Simulation summary

Calculations on AlIn3Te4 (space group I422) with optB86b-vdW (remark: doubtful: it includes the strain energy of another functional's geometry) yield a mixing energy relative to InTe and AlTe in the I4/mcm structure of 88.52 meV/atom.